Formula & Space group & Functional & Remark & Energy of mixing from AuIn2 and AgIn2 in the Fm-3m structure [meV/atom] \\
\hline
Ag3AuIn8 & Pm-3m & OFR2 & doubtful: it includes the strain energy of another functional's geometry & 0.664 \\